Simulation summary

Formula & System & Method & Remark & Result \\
\hline
amorphous oxide of Ga and Zn in the atomic ratio 5:1 & O atom (of a hydroxyl; neighbours Ga at 1.88 Å (which has 5 O), Ga at 2.07 Å (5 O); H at 0.989 Å; 0.99 Å from the defect) at interstitial H (charge -1; as a hydroxyl; nearest metals Ga at 2.3 Å, Ga at 2.6 Å, Ga at 2.7 Å, Zn at 3.0 Å and Ga at 3.2 Å) & HSE06 on r2SCAN geometries & such values missed their lab check; a learned potential made the glass; metals trap two of the electrons; includes a lasting rearrangement of the glass; the sign means little, as η is near 1 & C_Q(¹⁷O) -4.72 MHz; asymmetry parameter η of the electric field gradient tensor 0.99 \\
amorphous phase of In-Ga-Zn-O with 1:3:6 cation stoichiometry & O atom (bonded to 2 Ga and 1 Zn; 3.29 Å from the defect) at interstitial H (charge +1; as a hydroxyl; nearest metals Ga at 2.4 Å, Zn at 2.6 Å, Zn at 2.6 Å, Ga at 2.8 Å and Zn at 3.1 Å) & HSE06 on r2SCAN geometries & such values missed their lab check; a learned potential made the glass & C_Q(¹⁷O) 6.35 MHz \\
amorphous oxide of In and Ga in the atomic ratio 1:1 & O atom (bonded to 1 In and 2 Ga; 2.60 Å from the defect) at an O vacancy holding two H (charge 0; as two H on metals; the missing O was bonded to 2 In and 1 Ga; nearest metals Ga at 1.7 Å, In at 2.2 Å, In at 2.2 Å, In at 3.6 Å and Ga at 3.7 Å) & LAK on r2SCAN geometries & such values missed their lab check; a learned potential made the glass & C_Q(¹⁷O) 5.31 MHz \\
amorphous In-Ga-Zn oxide (In:Ga:Zn = 3:2:1) & O atom (bonded to 1 In and 3 Ga at 1.91 to 2.13 Å), defect-free, quenched sample 7 & LAK on r2SCAN geometries & such values missed their lab check; a learned potential made the glass & C_Q(¹⁷O) 1.41 MHz \\
amorphous oxide of In and Zn in the atomic ratio 2:1 & O atom (bonded to 3 In and 1 Zn at 2.11 to 2.17 Å), pristine, quenched model 7 & LAK on r2SCAN geometries & such values missed their lab check; a learned potential made the glass & C_Q(¹⁷O) 2.14 MHz \\
amorphous oxide of In and Zn in the atomic ratio 1:5 & O atom (bonded to 1 In and 3 Zn; to 2 In and 2 Zn without the defect; 3.31 Å from the defect) at an O vacancy (charge 0; the missing O was bonded to 1 In and 3 Zn; nearest metals Zn at 1.7 Å, Zn at 1.9 Å, Zn at 2.0 Å, In at 2.6 Å and Zn at 3.1 Å) & r2SCAN & such values missed their lab check; a learned potential made the glass; it may ionize in a larger cell & C_Q(¹⁷O) 1.74 MHz; asymmetry parameter η of the electric field gradient tensor 0.68 \\
amorphous phase of In-Ga-Zn-O with 1:1:4 cation stoichiometry & O atom (bonded to 1 Ga and 3 Zn; 3.67 Å from the defect) at an O vacancy with one H 4.2 Å away (charge -1; as H on metal; the missing O was bonded to 1 In and 3 Zn; the metals nearest to the vacant site are Ga at 1.5 Å, In at 1.8 Å, Zn at 2.5 Å, Zn at 2.6 Å and Zn at 3.3 Å) & LAK on r2SCAN geometries & such values missed their lab check; a learned potential made the glass; metals trap two of the electrons, and in HSE06 such forms are almost never as stable as charge +1 & C_Q(¹⁷O) 3.90 MHz \\
amorphous In-Ga oxide (In:Ga = 2:1) & O atom (bonded to 3 In and 1 Ga; 3.59 Å from the defect) at an O vacancy (charge +2; the missing O was bonded to 4 In; nearest metals In at 2.2 Å, In at 2.3 Å, In at 2.3 Å, In at 2.5 Å and In at 3.6 Å) & LAK on r2SCAN geometries & such values missed their lab check; a learned potential made the glass & C_Q(¹⁷O) 1.63 MHz \\
amorphous phase of In-Ga-Zn-O with 1:1:2 cation stoichiometry & O atom (bonded to 1 Ga and 3 Zn; 2.92 Å from the defect) at an O vacancy holding one H (charge +1; as H on metal; the missing O was bonded to 2 Ga and 1 Zn; nearest metals Ga at 1.8 Å, Zn at 2.2 Å, Ga at 2.9 Å, Zn at 3.1 Å and Zn at 3.2 Å) & r2SCAN & such values missed their lab check; a learned potential made the glass; includes a lasting rearrangement of the glass; the sign means little, as η is near 1 & C_Q(¹⁷O) 2.48 MHz; asymmetry parameter η of the electric field gradient tensor 0.91 \\
amorphous phase of In-Ga-Zn-O with 1:4:1 cation stoichiometry & O atom (bonded to 2 Ga and 1 Zn; 2.69 Å from the defect) at an O vacancy holding two H (charge 0; as two H on metals; the missing O was bonded to 3 Ga and 1 Zn; nearest metals Ga at 1.7 Å, Ga at 2.0 Å, Ga at 2.4 Å, Zn at 2.7 Å and Ga at 3.5 Å) & r2SCAN & such values missed their lab check; a learned potential made the glass & C_Q(¹⁷O) 4.88 MHz; asymmetry parameter η of the electric field gradient tensor 0.84 \\
amorphous phase of In-Ga-Zn-O with 2:3:1 cation stoichiometry & O atom (bonded to 1 In, 1 Ga and 1 Zn; 1.94 Å from the defect) at interstitial H (charge +1; as a hydroxyl; nearest metals Ga at 2.5 Å, In at 2.6 Å, In at 2.6 Å, In at 2.8 Å and Zn at 3.2 Å) & r2SCAN & such values missed their lab check; a learned potential made the glass; includes a lasting rearrangement of the glass & C_Q(¹⁷O) -5.15 MHz; asymmetry parameter η of the electric field gradient tensor 0.36 \\
amorphous In-Ga-Zn oxide (In:Ga:Zn = 1:3:2) & O atom (bonded to 1 In, 1 Ga and 1 Zn; 3.11 Å from the defect) at an O vacancy (charge 0; the missing O was bonded to 1 In, 1 Ga and 2 Zn; nearest metals In at 1.5 Å, Zn at 1.8 Å, Ga at 2.0 Å, Zn at 2.5 Å and Ga at 3.6 Å) & HSE06 on r2SCAN geometries & such values missed their lab check; a learned potential made the glass; the sign means little, as η is near 1 & C_Q(¹⁷O) -4.54 MHz \\
amorphous In-Ga-Zn oxide (In:Ga:Zn = 10:1:1) & O atom (bonded to 2 In and 1 Ga; 3.45 Å from the defect) at an O vacancy (charge 0; the missing O was bonded to 4 In; nearest metals In at 1.5 Å, In at 1.9 Å, In at 2.4 Å, In at 2.6 Å and In at 3.7 Å) & r2SCAN & such values missed their lab check; a learned potential made the glass; includes a lasting rearrangement of the glass; the sign means little, as η is near 1 & C_Q(¹⁷O) 3.92 MHz; asymmetry parameter η of the electric field gradient tensor 0.90 \\
amorphous phase of In-Ga-Zn-O with 2:1:3 cation stoichiometry & O atom (bonded to 1 In, 1 Ga and 2 Zn; 3.19 Å from the defect) at an O vacancy holding one H (charge +1; as H on metal; the missing O was bonded to 2 In and 1 Ga; nearest metals In at 2.1 Å, In at 2.3 Å, Ga at 2.7 Å, Zn at 3.0 Å and Ga at 3.2 Å) & HSE06 on r2SCAN geometries & such values missed their lab check; a learned potential made the glass; includes a lasting rearrangement of the glass & C_Q(¹⁷O) 1.64 MHz \\
amorphous oxide of Ga and Zn in the atomic ratio 1:1 & O atom (bonded to 3 Ga; 2.56 Å from the defect) at interstitial H (charge +1; as a hydroxyl; nearest metals Ga at 2.3 Å, Ga at 2.3 Å, Zn at 2.4 Å, Ga at 2.7 Å and Zn at 3.0 Å) & r2SCAN & such values missed their lab check; a learned potential made the glass; includes a lasting rearrangement of the glass & C_Q(¹⁷O) 4.58 MHz; asymmetry parameter η of the electric field gradient tensor 0.21 \\
amorphous oxide of Ga and Zn in the atomic ratio 1:2 & O atom (bonded to 1 Ga and 3 Zn; 3.38 Å from the defect) at an O vacancy (charge 0; the missing O was bonded to 1 Ga and 3 Zn; nearest metals Zn at 1.6 Å, Zn at 1.7 Å, Ga at 1.8 Å, Zn at 2.3 Å and Zn at 3.5 Å) & r2SCAN & such values missed their lab check; a learned potential made the glass & C_Q(¹⁷O) -3.58 MHz; asymmetry parameter η of the electric field gradient tensor 0.47 \\
amorphous In-Ga oxide (In:Ga = 1:5) & O atom (bonded to 3 Ga; to 4 Ga without the defect; 3.03 Å from the defect) at an O vacancy (charge +2; the missing O was bonded to 3 Ga; nearest metals Ga at 2.1 Å, Ga at 2.5 Å, Ga at 2.8 Å, Ga at 3.1 Å and Ga at 3.2 Å) & LAK on r2SCAN geometries & such values missed their lab check; a learned potential made the glass & C_Q(¹⁷O) 3.69 MHz \\
amorphous oxide of In and Ga in the atomic ratio 1:2 & O atom (bonded to 1 In and 2 Ga; 3.98 Å from the defect) at an O vacancy with one H 3.4 Å away (charge +1; as H on metal; the missing O was bonded to 1 In and 3 Ga; the metals nearest to the vacant site are Ga at 1.8 Å, Ga at 2.0 Å, Ga at 2.2 Å, In at 2.7 Å and Ga at 3.3 Å) & LAK on r2SCAN geometries & such values missed their lab check; a learned potential made the glass & C_Q(¹⁷O) 5.43 MHz \\
amorphous In-Zn oxide (In:Zn = 5:1) & O atom (bonded to 2 In and 1 Zn; 2.88 Å from the defect) at an O vacancy (charge 0; the missing O was bonded to 2 In and 1 Zn; nearest metals In at 1.2 Å, In at 2.1 Å, Zn at 2.2 Å, Zn at 3.1 Å and In at 3.4 Å) & LAK on r2SCAN geometries & such values missed their lab check; a learned potential made the glass; the sign means little, as η is near 1 & C_Q(¹⁷O) -3.81 MHz \\
amorphous oxide of In and Zn in the atomic ratio 1:3 & O atom (bonded to 4 Zn at 1.90 to 2.06 Å), pristine, quenched model 5 & LAK on r2SCAN geometries & such values missed their lab check; a learned potential made the glass & C_Q(¹⁷O) 1.92 MHz \\
amorphous phase of In-Ga-Zn-O with 3:1:2 cation stoichiometry & O atom (bonded to 2 In and 1 Ga; to 3 In and 1 Ga without the defect; 2.38 Å from the defect) at an O vacancy (charge +2; the missing O was bonded to 2 In, 1 Ga and 1 Zn; nearest metals In at 2.0 Å, Ga at 2.1 Å, In at 2.6 Å, Zn at 2.8 Å and Zn at 3.2 Å) & HSE06 on r2SCAN geometries & such values missed their lab check; a learned potential made the glass; includes a lasting rearrangement of the glass & C_Q(¹⁷O) 2.53 MHz \\
amorphous oxide of In and Ga in the atomic ratio 3:1 & O atom (bonded to 3 In and 1 Ga at 1.91 to 2.23 Å), pristine, quenched model 5 & LAK on r2SCAN geometries & such values missed their lab check; a learned potential made the glass & C_Q(¹⁷O) -1.35 MHz \\
amorphous oxide of Ga and Zn in the atomic ratio 1:5 & O atom (bonded to 1 Ga and 2 Zn at 1.84 to 1.96 Å) (the higher in coupling of 2 such), pristine, quenched model 4 & r2SCAN with semicore states & such values missed their lab check; a learned potential made the glass & C_Q(¹⁷O) 5.59 MHz \\
Ga2O3 in the amorphous state & O atom (bonded to 4 Ga at 1.91 to 2.28 Å), pristine, quenched model 6 & LAK on r2SCAN geometries & such values missed their lab check; a learned potential made the glass & C_Q(¹⁷O) 3.65 MHz \\